{"formula": "monoclinic Ca2YPaN4", "sg": "P2/m", "xc": "hybrid DFT (HSE06)", "computed band gap [eV]": 2.2}
{"formula": "triclinic K4Nb2Si8O23", "sg": "P-1", "xc": "hybrid DFT (HSE06)", "computed band gap [eV]": 5.7}